First-principles data

novgorodovaite (CaCH2O3Cl), neutral missing C atom (v_C), 32-atom simulation cell, with respect to the elemental phases / r²SCAN (remark: doubtful: it includes the strain energy of another functional's geometry) / defect formation enthalpy ΔH_f 3.49 eV
Ba2In2O5 (Ima2), neutral missing In atom (v_In) (4-fold site), 36-atom simulation cell, with respect to the elemental phases / GGA-PBEsol / defect formation enthalpy ΔH_f 6.98 eV